First-principles data

| Formula | Symmetry | System | Method | Result |
|---|---|---|---|---|
| SrPdNi₄ | P6̄m2, #187 | - | PET-OMat-S (machine-learned potential) | minimum optical phonon frequency ω_min at the Γ point (imaginary modes negative) 79.52 cm-1 |
| RbYRuH₆ | F4̄3m, #216 | - | GGA-PBEsol | electron band mass 0.80 m_0 |
| BaSr₂CaSe₄ | Cmmm, #65 | +0.75% (010) biaxial strain | GGA-PBEsol | average volume per atom 30.2 Å3/atom |
| Ag₂GeTe₃ | Cm, #8 | - | r²SCAN+rVV10 | average volume per atom 30.8 Å3/atom |
| AgCd₂GaSe₄ | I4̄, #82 | - | GGA-PBEsol | minimum optical phonon frequency ω_min at the Γ point (imaginary modes negative) 36.00 cm-1 |
| TiMnRhGe | F4̄3m, #216 | -1.6% (001) biaxial strain | LDA | average volume per atom 12.3 Å3/atom |
| LuZnPO | R-3m | -1.6% uniaxial strain along [1-100] | r²SCAN | minimum optical phonon frequency ω_min at the Γ point (imaginary modes negative) 81.74 cm-1 |
| SrMg₂PAs | P3m1, #156 | constrained to the CaMg₂PAs lattice | GGA-PBEsol | calculated band gap 1.08 eV |
| Ag2CdSnSe2S2 | Pm | - | PET-OMAD-S (machine-learned potential) | transverse acoustic velocity vT in polycrystalline form 1.410 km/s; Debye temperature from elastic constants 161.3 K |
| SrGdO₄ | Cm, #8 | - | r²SCAN | bulk modulus 74 GPa |
| Sn₂PbSi₅ | P4̄2m, #111 | uniaxial strain ε = -2.25% along [001] | PET-MAD-S 1.6 (machine-learned potential) | strain energy 2.524 meV/atom; longitudinal stress in uniaxial tension (+) or compression (−) -1.361 GPa |
| Li₄Sr₃SnGeN₆ | Cm, #8 | - | GGA-PBEsol | electron band mass 0.27 m_0 |